First-principles data

DFT-r2SCAN gives PtTa3N (space group P2_1/m) a volume-normalized absorption cross section of a small nanosphere in water (400–700 nm) of 11 μm²/μm³ and a volume-normalized absorption cross section of a small nanosphere in water (700–1350 nm) of 4.7 μm²/μm³. DFT-r2SCAN gives AlZn2Cu3 (space group Cmmm) a volume-normalized absorption cross section of a small nanosphere in water (400–700 nm) of 16 μm²/μm³ and a volume-normalized absorption cross section of a small nanosphere in water (700–1350 nm) of 3.9 μm²/μm³. DFT-r2SCAN predicts that Hg2La (space group P6/mmm) has a volume-normalized absorption cross section of a small nanosphere in water (400–700 nm) of 20 μm²/μm³ and a volume-normalized absorption cross section of a small nanosphere in water (700–1350 nm) of 5.1 μm²/μm³. r²SCAN+rVV10 predicts that SnLa6Se3S2 (space group C2/m) has a volume-normalized absorption cross section of a small nanosphere in water (400–700 nm) of 24 μm²/μm³ and a volume-normalized absorption cross section of a small nanosphere in water (700–1350 nm) of 17 μm²/μm³.